Calculations on Cr4GaC2As (space group P-6m2) with r2SCAN yield a logarithmic volume derivative of the magnetic moment of 1.33 and a bulk modulus of elasticity of 146 GPa.
With r²SCAN+rVV10, we obtain for NaPdPaTe₃ (space group Cmcm, #63) a mean atomic volume of 28.3 A^3/atom.
With r2SCAN, we obtain for CuAg₇Zn₄ (space group P1̄, #2) a mean Bader effective charge Q_B of Cu of 0.01 e, a mean Bader effective charge Q_B of Ag of -0.14 e and a mean Bader effective charge Q_B of Zn of 0.25 e.
Calculations on Sc₂Nb₃Ge₃ (space group Amm2, #38) with r2SCAN yield a 400–700 nm absorption cross section per volume of a sphere in water in the small-particle limit of 14 μm²/μm³ and a 700–1350 nm absorption cross section per volume of a sphere in water in the small-particle limit of 4.6 μm²/μm³.